SnPbZrTiO6 (R3m) / r2SCAN0 (remark: doubtful: it includes the strain energy of another functional's geometry) / energy of mixing from Pb2ZrTiO6 and Sn2ZrTiO6 in the R3m structure: 6.888 meV/atom